First-principles data

C$_{\mathrm{Si}}$–In$_{\mathrm{Si}}$ in Si (lowest formation energy configuration for each q) was studied in DD-r2SCAN, where its trace of the relaxation volume tensor for q = -1, E$_F$ at the VBM equals -12.6 Å³, its relaxation volume at charge -1, Fermi level at the bottom of the conduction band equals -9.9 Å³, its ∂E^f/∂ε$_{biax}$, (001) plane, tensile ε > 0, q = -1, E$_F$ = VBM equals 99 meV/%, its lowest slope of formation energy vs. tensile strain among defect orientations, uniaxial stress along [110], charge -1, Fermi level at the valence band maximum equals 37 meV/% and its upper limit over orientations of the formation energy vs. tensile strain slope, uniaxial stress along [110], charge -1, Fermi energy at the valence band edge equals 55 meV/%.